DFT results

crystal & symmetry & system & theory & result \\
\hline
Ga1 H6 La1 & R3̄m & - & HSE06 & computed energy gap 0.36 eV \\
Ga2 In4 Se3 Te3 & P3m1 & under 4 GPa & HSE06+D3 & lattice parameter along the a axis 3.984 Å; c lattice constant 24.13 Å; volumetric mass density 6.099 g/cm³; average distance from each atom to its closest neighbor 2.611 Å; shortest In–neighbor distance in the first coordination shell 2.560 Å; first-shell In bond distance (max.) 2.747 Å \\
Hf1 Ni4 Pt1 & F4̄3m & - & r2SCAN & average DOS within approximately ±0.2 eV of the Fermi level 0.906 states/eV per atom \\
Co1 Ni1 Si1 & Pnma & - & vdW-DF-C09 & computed energy gap 0.00 eV \\